First-principles data

With r2SCAN meta-GGA, we obtain for Hf3NbC2Si2 (P3m1) a resistivity at 300 K of 46.4 μΩ cm. With r2SCAN meta-GGA, we obtain for MgIn3 (Pm-3m) a resistivity at 300 K of 8.2 μΩ cm. Calculations on Zn2Sc2Zr (I4/mmm) (on the lattice of Mg2Sc2Zr) with GGA-PBEsol yield a resistivity at 300 K of 81.3 μΩ cm. With GGA-PBEsol, we obtain for ZrCuSn (P63mc) a resistivity at 300 K of 46.7 μΩ cm. With r2SCAN meta-GGA, we obtain for ZrMoP (P-62m) a resistivity at 300 K of 53.6 μΩ cm. Calculations on Ca2Ga3Si (Cm) with r2SCAN meta-GGA yield a resistivity at 300 K of 53.9 μΩ cm. With GGA-PBEsol, we obtain for TiNiAl2 (P4/mmm) a resistivity at 300 K of 14.2 μΩ cm. With GGA-PBEsol, we obtain for Mo2RhNi (Pmmm) a resistivity at 300 K of 17.2 μΩ cm.